DFT results

r2SCAN+U+rVV10 run on NiMnSc2O6 in P2_1/c finished: bulk modulus = 208 GPa